First-principles data

The (100) surface plane of monoclinic CoNiAl₂ [No. 4] (4.6 Å thick layer) was studied in GGA-PBE, where its work function φ equals 4.61 eV.
Within r²SCAN, substitutional P on the S site in wurtzite zinc monosulfide [No. 186] (1 of 18 replaced) is found to have an a-axis length of 3.800 Å, a c-axis length of 6.273 Å, a ⟨dNN⟩ (dopant site, 4-fold coordination) of 2.304 Å and an atomic volume change ΔΩ/Ω0 of 0.077 %.
Ga substituting for Si in CaSnSiO5 [C2/c] (1 in 4) was studied in WC, where its total spin magnetic moment of the cell equals 1 μB and its maximum local spin moment equals 0.216 μB.
The (100) surface plane of monoclinic Mg₅CdO₆ [No. 12] (4.6 Å thick layer) was studied in r²SCAN (remark: doubtful: it includes the strain energy of another functional's geometry), where its surface energy γ equals 2.63 J/m².